First-principles data

Crystal & Symmetry & System & Theory & Remark & Work function Φ [eV] \\
\hline
LaY4P5 & Immm & (001) surface, 10.0 Å film & DFT-r2SCAN & - & 3.71 \\
Zr-Ir compound Zr3Ir & I-42m, no. 121 & (101) facet, 12.5 Å film & HISS & - & 3.83 \\
Ti-Cu compound Ti5Cu & Cmmm, no. 65 & (100) facet, 4.0 Å film & HSE12 & - & 3.75 \\
Fe-Al compound Fe3Al4 & I4/mmm, no. 139 & (100) facet, 5.9 Å film & DFT-PBEsol & - & 4.09 \\
CMoN2Nb3 & Immm, no. 71 & (100) facet, 8.7 Å film & WC & - & 3.19 \\
TiMnSb (titanium manganese antimonide) & Pnma, no. 62 & (100) facet, 13.4 Å film & DFT-r2SCAN & doubtful & 3.74 \\
NOSc2 & C2/c, no. 15 & (010) facet, 12.5 Å film & DFT-r2SCAN & - & 3.18 \\
MnPtGe (manganese platinum germanide) & P-6m2, no. 187 & (11-20) facet, 4.2 Å film & DFT-HSE06 & - & 4.39 \\
Ni-Cu-Zn compound Ni4Cu4Zn & I4/mmm, no. 139 & (001) facet, 7.1 Å film & DFT-r2SCAN & - & 4.81 \\
HfNb2Ga2 & P4/mbm & (100) surface, 10.5 Å film & DFT-HSE06 & - & 3.92 \\
Ti-Ir compound TiIr2 & Cmmm, no. 65 & (010) facet, 11.8 Å film & SCAN+rVV10 & - & 5.27 \\
PS2Se3Y6 & C2/m, no. 12 & (010) facet, 11.8 Å film & DFT-PBEsol & - & 2.70 \\
Ba-Au-Ga-Al compound BaAu2GaAl & I-4m2, no. 119 & (100) facet, 4.5 Å film & r2SCAN+D3(BJ)-ATM+SOC & - & 3.41 \\
Sc-V-Ga compound ScV2Ga4 & I4/mmm, no. 139 & (101) facet, 8.0 Å film & WC & - & 4.69 \\
W-Ni compound W4Ni9 & R-3m, no. 166 & (10-11) facet, 7.9 Å film & DFT-PBEsol & - & 4.84 \\
BaPd4Ge4 & I4/m & (001) surface, 9.5 Å film & WC & - & 4.63 \\
Ti-Ag compound Ti2Ag & I4/mmm, no. 139 & (100) facet, 5.8 Å film & DFT (LDA) & - & 3.79 \\
Mg-Zn-In compound MgZnIn & P-6m2, no. 187 & (11-20) facet, 13.9 Å film & DFT-r2SCAN & - & 4.13 \\
Mg8Pt2Bi3 & Cmmm & (100) surface, 13.4 Å film & DFT-HSE06 & - & 3.79 \\
Rh-Co compound RhCo & P-3m1, no. 164 & (10-10) facet, 6.8 Å film & DFT-PBEsol & - & 4.84 \\
alpha-CV2 & - & (110) facet, 10.6 Å film & DFT (LDA) & - & 3.38 \\
CaRuSn & P4/nmm & (100) surface, 11.3 Å film & TASK & - & 3.14 \\
GdCo2B2 (gadolinium cobalt boride) & - & thin film exposing the (101) face, about 10 Å thick, with Pt for the outermost Co & HSEsol & - & 5.25 \\
V5Au & Cmmm & (100) surface, 6.5 Å film & DFT-r2SCAN & - & 4.85 \\
As4SSc5 & I4/m, no. 87 & (100) facet, 8.5 Å film & r2SCAN+SOC & - & 3.84 \\
vanadium(III) chloride & P-31m, no. 162 & 2D sheet, 1 layer & DFT (LDA) & - & 5.96 \\
MgScGa & P63/mmc & (10-10) surface, 12.3 Å film & DFT-r2SCAN & - & 3.89 \\
Ba2AuO4 & I4/mmm & (001) surface, 19.3 Å film & r2SCAN+D3(BJ) & doubtful & 3.12 \\
Rh-Co-Ni-Al compound RhCo2Ni2Al5 & P4/mmm, no. 123 & (110) facet, 6.1 Å film & DFT-HSE06 & doubtful & 4.89 \\
WTi2VC4 (tungsten titanium vanadium carbide) & - & thin film exposing the (11-20) face, about 8 Å thick & DFT-PBEsol & - & 4.17 \\
CaSeTeY & R3m, no. 160 & (11-20) facet, 8.4 Å film & MVS & - & 2.60 \\
Ru-Ni compound Ru4Ni3 & - & thin film exposing the (100) face, about 8 Å thick ({221} on the underlying cubic axes) & TM & - & 4.67 \\